PBEsol on HSE06 geometries run on monoclinic ZrO2, O-site S (SO), charge +1, spin 1/2, on the O site with 3 Zr at a mean 2.09 Å, about C1 symmetry, nucleus: Zr with 6 O at 2.07 to 2.20 Å and 1 S at 2.47 Å, 2.47 Å from the atom with the most spin (remark: this charge is never the stable one) finished: ⁹¹Zr quadrupole coupling constant CQ = 26.1 MHz, spin-up minus spin-down electron count in the atom's Voronoi cell = 0.002 electrons